Calculated properties

the protonolysis reaction SiH2IN(CH3)2(g) + HI(g) → SiHI2N(CH3)2(g) + H2(g) was studied in r²SCAN-D4//ωB97X-D3(BJ) (remark: the same calculation in ωB97M-V missed its lab check on activation energies), where its activation enthalpy at 298 K (from separated reactants, singlet path) equals 110.5 kJ/mol. Within PBE0-D3(BJ)//ωB97X-D3(BJ), the protonolysis reaction Ta(CH3)3(NH2)Cl(g) + NH3(g) → Ta(CH3)3(NH2)2(g) + HCl(g) (remark: the same calculation in ωB97M-V missed its lab check on activation energies; the saddle lies below the separated products; a lower saddle may exist) is found to have an activation enthalpy at 298 K (from separated reactants, singlet path) of 52.3 kJ/mol. the gas-phase protolysis IrCl3 + (CH3)3CNH2 → Ir((CH3)3CNH)Cl2 + HCl was studied in PW6B95-D3(BJ)//ωB97X-D3(BJ) (remark: the same calculation in ωB97M-V missed its lab check on activation energies; strong spin-orbit coupling is left out), where its activation enthalpy at 298 K (from separated reactants, triplet path) equals -12.1 kJ/mol. the gas-phase silylation Ti(CH3)2Cp2 + SiH4 → Ti(SiH3)(CH3)Cp2 + CH4 was studied in r²SCAN-D4//ωB97X-D3(BJ) (remark: not checked against measurements), where its activation enthalpy at 298 K (from separated reactants, singlet path) equals 101.2 kJ/mol.